First-principles data

PET-OMat-S+D3(BJ) (machine-learned potential) predicts that Rh2Bi2SeS in P2_1, No. 4 has a bulk modulus of 118 GPa.

MACE-MPA-0 (machine-learned potential) predicts that La4PtIn3 in Pmm2 (remark: doubtful: it relaxed to a cell whose proportions differ from the given one's by over 8%) has a volume of 30.7 Å³ per atom.